HSE12s gives VAl2 (Cmmm) a DOS near EF (about ±0.2 eV) of 0.350 states/eV per atom, a Hill shear modulus of 81.12 GPa, a Young's modulus E in the Hill approximation of 202.8 GPa, a VRH Poisson's ratio of 0.250, a longitudinal acoustic velocity (polycrystalline average) of 7.735 km/s and a vt (polycrystal) of 4.464 km/s.
r2SCAN meta-GGA predicts that Au (Fm-3m) (+3% biaxial strain in the (111) plane) has a room-temperature resistivity of 3.3 μΩ-cm. When unstrained Au (Fm-3m) is measured, the resistivity is 2.4 μΩ cm (300 K).